[HSE06 on r²SCAN geometries] excess Cu atom in borophosphosilicate glass with B/Si = 3/14 and P/Si = 2/14, charge state +2, EF at midgap, averaged over the lowest-energy site of each cell (remark: not checked against measurements; the glass is a bond-switching model): solution energy relative to an isolated Cu atom = -0.08 eV
[PBEsol on r²SCAN geometries] extra ruthenium atom in amorphous SiO₂ with an OH content of one group per six Si atoms, charge state +2, EF at midgap, averaged over the lowest-energy site of each cell (remark: not checked against measurements; the glass is a bond-switching model): solution energy relative to bulk Ru = 6.68 eV, solution energy relative to an isolated Ru atom = -1.09 eV